DFT results

| crystal | functional | shortest bond from adsorbate C to surface Rh [Å] | shortest bond from adsorbate O to surface Rh [Å] | longest C-N bond length within the adsorbate [Å] | C-C bond length within the adsorbate [Å] | longest C-H bond length within the adsorbate [Å] | C-O bond length within the adsorbate [Å] |
|---|---|---|---|---|---|---|---|
| CH3C(O)NC* on Rh(111) | rev-vdW-DF2 | 2.01 | 2.07 | 1.34 | 1.50 | 1.10 | 1.28 |